Simulation summary

SnPt₂O₆ (C2/m, #12), isolated sheet, 1 monolayer
functional: r2SCAN+D3(BJ)
directional harmonic mean hole mass ⟨1/m_h*⟩⁻¹: 1.668 m_0

CoPS (Pmn21)
functional: r2SCAN
directional harmonic mean hole mass ⟨1/m_h*⟩⁻¹: 0.379 m_0

Ga3FeN4 (P-43m)
functional: r2SCAN
remark: not the ground state
directional harmonic mean hole mass ⟨1/m_h*⟩⁻¹: 0.456 m_0
highest spin moment of any atom: 3.909 μB
ΔE_mix vs. F4̄3m GaN and F4̄3m FeN: 49.54 meV/atom

AgCrO₃F (C2/m, #12), isolated sheet, 2L
functional: rVV10
directional harmonic mean hole mass ⟨1/m_h*⟩⁻¹: 2.463 m_0

InGaS₂ (C2/c, #15)
functional: r2SCAN-L
directional harmonic mean hole mass ⟨1/m_h*⟩⁻¹: 0.617 m_0

BeZnTe₂ (Pmn2₁, #31)
functional: PBEsol
directional harmonic mean hole mass ⟨1/m_h*⟩⁻¹: 0.283 m_0
G_VRH: 30.89 GPa
Young's modulus (Voigt–Reuss–Hill average): 78.04 GPa
isotropic Poisson ratio (VRH): 0.263
longitudinal wave velocity of the polycrystalline aggregate: 4.180 km/s
transverse sound velocity v_t of the polycrystalline aggregate: 2.370 km/s

Be4SiC3N8 (C2)
functional: r2SCAN
directional harmonic mean hole mass ⟨1/m_h*⟩⁻¹: 0.666 m_0
ΔE_mix vs. I4̄2d BeCN₂ and I4̄2d BeSiN₂: 73.65 meV/atom

CaMg₂S₃ (P3̄m1, #164)
functional: revTPSS
directional harmonic mean hole mass ⟨1/m_h*⟩⁻¹: 0.531 m_0

CsRbI2Cl12 (R-3m)
functional: LDA
directional harmonic mean hole mass ⟨1/m_h*⟩⁻¹: 0.585 m_0
Γ-point frequency of the computational cell's topmost phonon branch: 276.6 cm⁻¹
ΔE_mix vs. R3̄m CsICl₆ and R3̄m RbICl₆: -0.655 meV/atom

GaSBr (Pmn2₁, #31)
functional: HISS+SOC
remark: doubtful
directional harmonic mean hole mass ⟨1/m_h*⟩⁻¹: 0.812 m_0

KLiCdO₂ (C2/m, #12)
functional: PBEsol
remark: doubtful
directional harmonic mean hole mass ⟨1/m_h*⟩⁻¹: 2.346 m_0

alpha-cristobalite GeO₂ (P4₁2₁2, #92)
functional: vdW-DF-cx
directional harmonic mean hole mass ⟨1/m_h*⟩⁻¹: 2.829 m_0

Ba₈As₄SeS (F4̄3m, #216)
functional: HLE17
remark: doubtful
directional harmonic mean hole mass ⟨1/m_h*⟩⁻¹: 2.398 m_0

Pb₃ZnSTe₃ (Amm2, #38)
functional: LDA
directional harmonic mean hole mass ⟨1/m_h*⟩⁻¹: 0.162 m_0

CsKTi₂O₁₂I₂ (C2, #5)
functional: r2SCAN
remark: doubtful
directional harmonic mean hole mass ⟨1/m_h*⟩⁻¹: 3.625 m_0

HfSnS4 (C2/c), sheet, 1 layer
functional: WC
directional harmonic mean hole mass ⟨1/m_h*⟩⁻¹: 0.383 m_0

CsKSiF2Br2Cl2 (F222)
functional: PBEsol
remark: doubtful
directional harmonic mean hole mass ⟨1/m_h*⟩⁻¹: 1.299 m_0

Pb2HfZr5O14 (Pm)
functional: r2SCAN
directional harmonic mean hole mass ⟨1/m_h*⟩⁻¹: 2.260 m_0
ΔE_mix vs. P21/m PbZr₃O₇ and P21/m PbHf₃O₇: 0.835 meV/atom

LiAg₂PSe₄ (I4̄2m, #121)
functional: r2SCAN
remark: doubtful: two programs disagree under PBEsol
directional harmonic mean hole mass ⟨1/m_h*⟩⁻¹: 0.800 m_0

Mo₂S₂SeTe (Pm, #6)
functional: LDA
directional harmonic mean hole mass ⟨1/m_h*⟩⁻¹: 1.132 m_0

CaSbO₄ (P1̄, #2)
functional: TASK
remark: doubtful
directional harmonic mean hole mass ⟨1/m_h*⟩⁻¹: 8.876 m_0

Cd3AlGa2As3Se3 (Cm)
functional: PBEsol
directional harmonic mean hole mass ⟨1/m_h*⟩⁻¹: 0.101 m_0
G_VRH: 26.66 GPa
Young's modulus (Voigt–Reuss–Hill average): 69.68 GPa
Γ-point frequency of the computational cell's topmost phonon branch: 332.8 cm⁻¹
ΔE_mix vs. R3m CdAlAsSe and R3m CdGaAsSe: 1.023 meV/atom
isotropic Poisson ratio (VRH): 0.307

InGaAl8P8Sb2 (C2)
functional: PBEsol
directional harmonic mean hole mass ⟨1/m_h*⟩⁻¹: 0.323 m_0
ΔE_mix vs. Imm2 InAl₄P₄Sb and Imm2 GaAl₄P₄Sb: 0.648 meV/atom

Ge₂SeTe (Pmc2₁, #26)
functional: LDA
directional harmonic mean hole mass ⟨1/m_h*⟩⁻¹: 0.429 m_0